r2SCAN+rVV10 run on Fm-3m Au(111) grown on Fm-3m K2PdCl6(111) finished: shortest interatomic distance across the interface = 2.64 Å, interface dipole potential = -0.613 eV